DFT results

crystal & symmetry & theory & RI at 589 nm (along a) & refractive index nb at 589 nm & RI at 589 nm (along c) \\
\hline
FrMgCoF6 & Imma & r²SCAN+U shifted to the HSE06 gap & 1.55 & 1.57 & 1.57 \\